First-principles data

- reduced-density amorphous InGaZnO4 (ρ = 4.75 g cm⁻³), Zn atom (bonded to 4 O at 1.90 to 2.10 Å), defect-free, melt-quenched sample 4: LAK on r2SCAN geometries (remark: such values missed their lab check; a learned potential made the glass) ⁶⁷Zn quadrupolar coupling constant C_Q 16.3 MHz